First-principles data

Crystal, Symmetry, System, Functional, Remark, Volume [Å³ per atom]
TaCo, Pm-3m, biaxially strained by -1% in the (001) plane, r2SCAN meta-GGA, not the ground state, 14.3
MnCo, Pm-3m, +1.5% [001] uniaxial strain, MS1, -, 11.4
Cd2HgS3, I4/mmm, -, DFT-LDA, -, 19.4
Mg2Pb5S5Se2, Cm, -2% [010] uniaxial strain, PET-MAD-S 1.6 (machine-learned potential), -, 24.7
AuSi4, Ccce, -, DFT-LDA, -, 15.8
Ti2NbRu3, Amm2, -, DFT (PBEsol), -, 14.8
InSbS2, C2/m, -, SOGGA, -, 25.5
Al5InP2As4, P3m1, +2% [1-100] uniaxial strain, r2SCAN meta-GGA, -, 23.1